DFT results

1. Ca2TiO4 (Fddd), neutral V_Ti, 28-atom cell: r²SCAN (remark: doubtful: the run may have ended in a false, metastable or unconverged electronic or spin state) net spin moment of the cell 4 μB, largest spin moment on one atom 0.968 μB